{"compound": "Ni2 Pt1 Ru1", "space_group": "P4/mmm, tetragonal", "method": "DFT-r2SCAN", "unit-cell parameter a [angstrom]": 2.644, "unit-cell edge length c [angstrom]": 7.142}
{"compound": "Br2 Ti1", "space_group": "Cm, monoclinic", "method": "HSE06+D3", "unit-cell parameter a [angstrom]": 5.898, "b lattice parameter [angstrom]": 3.405, "unit-cell edge length c [angstrom]": 7.056, "mass density [g/cm3]": 5.068, "mean distance to the closest neighbouring atom [angstrom]": 2.584, "Br–neighbour distance averaged over the 3 closest atoms [angstrom]": 2.584, "measured": "Br2 Ti1 (CdI2 type, P-3m1): density = 4.66 g/cm³ (X-ray diffraction)"}
{"compound": "ordered Mg0.75Zn0.25O", "space_group": "Imm2, orthorhombic", "method": "DFT-r2SCAN", "unit-cell parameter a [angstrom]": 3.478, "b lattice parameter [angstrom]": 8.473, "unit-cell edge length c [angstrom]": 6.009}
{"compound": "Nb1 Pd2 Si2 Ti1", "space_group": "Pmn21, orthorhombic", "system": "As substituting for Si (As_Si) (next to 2 Nb, 4 Pd and 3 Ti), 12.5% As doping", "method": "DFT-r2SCAN", "unit-cell parameter a [angstrom]": 3.781, "b lattice parameter [angstrom]": 6.412, "unit-cell edge length c [angstrom]": 7.427, "⟨d⟩ from the doped site to its 9 NNs [angstrom]": 2.621, "relative change in volume per atom [%]": 0.774}
{"compound": "VNi2Al", "space_group": "Fm-3m", "system": "Co substituting for Ni, 1 in 16", "method": "DFT-r2SCAN", "unit-cell parameter a [angstrom]": 5.750, "⟨d⟩ from the doped site to its 8 NNs [angstrom]": 2.495, "relative change in volume per atom [%]": 0.085}
{"compound": "thortveitite-type Lu2Si2O7", "system": "Te substituting for Si (Te_Si), 1-in-6 replacement", "method": "DFT-HSE06", "unit-cell parameter a [angstrom]": 6.819, "b lattice parameter [angstrom]": 8.949, "unit-cell edge length c [angstrom]": 4.790, "⟨d⟩ from the doped site to its 4 NNs [angstrom]": 1.946, "relative change in volume per atom [%]": 2.005}
{"compound": "Ba2 O13 Ti6", "space_group": "C2/m, monoclinic", "system": "Lu substituting for Ti (Lu_Ti) (site 3 of 3), 1-in-12 replacement", "method": "DFT-r2SCAN", "unit-cell parameter a [angstrom]": 15.27, "b lattice parameter [angstrom]": 3.959, "unit-cell edge length c [angstrom]": 9.137, "⟨d⟩ from the doped site to its 6 NNs [angstrom]": 2.172, "relative change in volume per atom [%]": 2.555}
{"compound": "Ge5 Si7", "space_group": "P2, monoclinic", "system": "Bi substituting for Ge (Bi_Ge) (site 1 of 3), 1-in-10 replacement", "method": "DFT-r2SCAN", "unit-cell parameter a [angstrom]": 5.591, "b lattice parameter [angstrom]": 5.593, "unit-cell edge length c [angstrom]": 8.787, "⟨d⟩ from the doped site to its 4 NNs [angstrom]": 2.672, "relative change in volume per atom [%]": 2.684}
{"compound": "Au1 Ni2 Zn1", "space_group": "I-4m2, tetragonal", "method": "DFT-PBEsol", "unit-cell parameter a [angstrom]": 3.731, "unit-cell edge length c [angstrom]": 7.263, "mass density [g/cm3]": 12.48, "mean distance to the closest neighbouring atom [angstrom]": 2.603, "shortest interatomic distance [angstrom]": 2.603}
{"compound": "Al4 W1", "space_group": "Cm, monoclinic", "method": "DFT-r2SCAN", "unit-cell parameter a [angstrom]": 5.243, "b lattice parameter [angstrom]": 17.69, "unit-cell edge length c [angstrom]": 5.201}
{"compound": "ordered InP0.5As0.25Sb0.25", "space_group": "I-4, tetragonal", "system": "Ge substituting for As (Ge_As), 1-in-5 replacement", "method": "DFT-r2SCAN", "unit-cell parameter a [angstrom]": 6.121, "unit-cell edge length c [angstrom]": 12.19, "⟨d⟩ from the doped site to its 4 NNs [angstrom]": 2.617, "relative change in volume per atom [%]": 0.030}
{"compound": "PbFCl-type ZrOS", "method": "DFT-r2SCAN", "unit-cell parameter a [angstrom]": 3.601, "unit-cell edge length c [angstrom]": 6.376}
{"compound": "Hf10 Sb4 Sn1 V1", "space_group": "C2, monoclinic", "method": "DFT-r2SCAN", "unit-cell parameter a [angstrom]": 12.35, "b lattice parameter [angstrom]": 11.01, "unit-cell edge length c [angstrom]": 5.602}
{"compound": "ordered NbWS2.5Se1.5", "space_group": "Pm, monoclinic", "system": "Te substituting for Se (Te_Se) (site 1 of 3), 1-in-6 replacement", "method": "r2SCAN+D3(BJ)", "unit-cell parameter a [angstrom]": 5.746, "b lattice parameter [angstrom]": 3.312, "unit-cell edge length c [angstrom]": 12.67, "⟨d⟩ from the doped site to its 3 NNs [angstrom]": 2.747, "relative change in volume per atom [%]": 2.216}
{"compound": "Ca4Cu", "space_group": "P-1", "system": "Ag substituting for Cu, 1 in 6", "method": "DFT-r2SCAN", "unit-cell parameter a [angstrom]": 6.462, "b lattice parameter [angstrom]": 7.415, "unit-cell edge length c [angstrom]": 8.582, "mean nearest-neighbor distance dNN of the dopant site [angstrom]": 2.684, "relative change in volume per atom [%]": 0.828}
{"compound": "As1 Ba2 Sb1 Zn1", "space_group": "P21/m, monoclinic", "method": "DFT-r2SCAN", "unit-cell parameter a [angstrom]": 7.892, "b lattice parameter [angstrom]": 4.635, "unit-cell edge length c [angstrom]": 10.08}
{"compound": "Y2NiIn", "space_group": "P4/mmm", "method": "DFT-r2SCAN", "unit-cell parameter a [angstrom]": 3.422, "unit-cell edge length c [angstrom]": 7.828, "mass density [g/cm3]": 6.365, "mean distance to the closest neighbouring atom [angstrom]": 3.020, "shortest interatomic distance [angstrom]": 2.918}
{"compound": "CaTi2O4", "space_group": "Cmcm", "system": "Sr substituting for Ca, 1 in 6", "method": "DFT-r2SCAN", "unit-cell parameter a [angstrom]": 3.093, "b lattice parameter [angstrom]": 9.715, "unit-cell edge length c [angstrom]": 10.06, "⟨d⟩ from the doped site to its 6 NNs [angstrom]": 2.439, "relative change in volume per atom [%]": 1.081}
{"compound": "C1 Si2", "space_group": "Cm, monoclinic", "system": "N substituting for C (N_C) (site 3 of 4), 12.5% N doping", "method": "DFT-r2SCAN", "unit-cell parameter a [angstrom]": 14.56, "b lattice parameter [angstrom]": 3.330, "unit-cell edge length c [angstrom]": 7.216, "mean nearest-neighbor distance dNN of the dopant site [angstrom]": 1.580, "relative change in volume per atom [%]": -0.400}
{"compound": "Al4 Sc1 W2", "space_group": "I4/mmm, tetragonal", "system": "Zn substituting for Al (Zn_Al), 1-in-16 replacement", "method": "DFT-r2SCAN", "unit-cell parameter a [angstrom]": 6.597, "unit-cell edge length c [angstrom]": 5.288, "⟨d⟩ from the doped site to its 9 NNs [angstrom]": 2.720, "relative change in volume per atom [%]": -0.261}
{"compound": "Cu4 In1 La1", "space_group": "F-43m, cubic", "system": "Y substituting for La (Y_La), 12.5% Y doping", "method": "DFT-r2SCAN", "unit-cell parameter a [angstrom]": 7.340, "⟨d⟩ from the doped site to its 16 NNs [angstrom]": 3.027, "relative change in volume per atom [%]": -0.910}
{"compound": "Rh4NiZn", "space_group": "C2/m", "method": "DFT-r2SCAN", "unit-cell parameter a [angstrom]": 4.581, "b lattice parameter [angstrom]": 7.907, "unit-cell edge length c [angstrom]": 4.584, "mass density [g/cm3]": 11.27, "mean distance to the closest neighbouring atom [angstrom]": 2.627, "angle between the a and c axes of the conventional cell [degrees]": 108.1}
{"compound": "L12-ordered Au3Cu", "system": "Zn substituting for Au (Zn_Au), 1-in-24 replacement", "method": "DFT-r2SCAN", "unit-cell parameter a [angstrom]": 4.004, "⟨d⟩ from the doped site to its 12 NNs [angstrom]": 2.792, "relative change in volume per atom [%]": -0.630}
{"compound": "Cr1 O6 Sc1 Sr3", "space_group": "R-3c, rhombohedral", "method": "DFT-HSE06", "remark": "not the ground state", "unit-cell parameter a [angstrom]": 9.687, "unit-cell edge length c [angstrom]": 10.90}
{"compound": "B1 Fe1 Sr1", "space_group": "P4/nmm, tetragonal", "system": "Ca substituting for Sr (Ca_Sr), 1-in-8 replacement", "method": "DFT-PBEsol", "unit-cell parameter a [angstrom]": 3.685, "unit-cell edge length c [angstrom]": 8.585, "⟨d⟩ from the doped site to its 9 NNs [angstrom]": 2.973, "relative change in volume per atom [%]": -1.167}
{"compound": "cubic SnTe", "system": "Ti substituting for Sn (Ti_Sn), 1-in-16 replacement", "method": "DFT-r2SCAN", "unit-cell parameter a [angstrom]": 6.336, "⟨d⟩ from the doped site to its 6 NNs [angstrom]": 3.006, "relative change in volume per atom [%]": -1.625}
{"compound": "P1 S2 Ti2", "space_group": "R-3m, rhombohedral", "system": "Hf substituting for Ti (Hf_Ti), 1-in-14 replacement", "method": "r2SCAN+D3(BJ)", "unit-cell parameter a [angstrom]": 3.454, "unit-cell edge length c [angstrom]": 25.75, "⟨d⟩ from the doped site to its 6 NNs [angstrom]": 2.528, "relative change in volume per atom [%]": 1.352}
{"compound": "Br2 Ca1 Cl1 K1", "space_group": "Cmcm, orthorhombic", "method": "DFT-HSE06", "unit-cell parameter a [angstrom]": 4.285, "b lattice parameter [angstrom]": 14.28, "unit-cell edge length c [angstrom]": 10.27, "mass density [g/cm3]": 2.902, "mean distance to the closest neighbouring atom [angstrom]": 2.903, "shortest interatomic distance [angstrom]": 2.746}
{"compound": "Ga1 Ge2 Sb1", "space_group": "I-42d, tetragonal", "method": "DFT-r2SCAN", "unit-cell parameter a [angstrom]": 5.918, "unit-cell edge length c [angstrom]": 11.89, "mass density [g/cm3]": 5.371, "mean distance to the closest neighbouring atom [angstrom]": 2.520, "shortest interatomic distance [angstrom]": 2.470}
{"compound": "K2 Li1 Sb1", "space_group": "Cmcm, orthorhombic", "system": "Co substituting for Li (Co_Li), 1-in-8 replacement", "method": "DFT-r2SCAN", "unit-cell parameter a [angstrom]": 10.54, "b lattice parameter [angstrom]": 8.595, "unit-cell edge length c [angstrom]": 6.230, "⟨d⟩ from the doped site to its 2 NNs [angstrom]": 2.556, "relative change in volume per atom [%]": -1.082}
{"compound": "Ge2 Ni3 Pt1", "space_group": "P4mm, tetragonal", "system": "Ga substituting for Ge (Ga_Ge) (next to 5 Ni and 4 Pt), 1-in-8 replacement", "method": "DFT-r2SCAN", "unit-cell parameter a [angstrom]": 3.560, "unit-cell edge length c [angstrom]": 6.109, "⟨d⟩ from the doped site to its 9 NNs [angstrom]": 2.491, "relative change in volume per atom [%]": -0.266}
{"compound": "Al8 Mo2 Nb1", "space_group": "C2/m, monoclinic", "method": "DFT-r2SCAN", "unit-cell parameter a [angstrom]": 9.278, "b lattice parameter [angstrom]": 3.681, "unit-cell edge length c [angstrom]": 10.01, "mass density [g/cm3]": 4.962, "mean distance to the closest neighbouring atom [angstrom]": 2.650, "angle between the a and c axes of the conventional cell [degrees]": 101.4}